First-principles data

DFT (r2SCAN) gives trigonal lanthanum rhodium telluride (LaRhTe) (space group P3m1, No. 156) a resistivity times mean free path along worst axis of 55.7 ×10⁻¹⁶ Ω m².